{"formula": "Co2LaMgP2", "sg": "P-3m1, No. 164", "xc": "SevenNet-l3i5 (machine-learned potential)", "remark": "without LO-TO splitting", "highest Γ-point phonon frequency [cm⁻¹]": 345}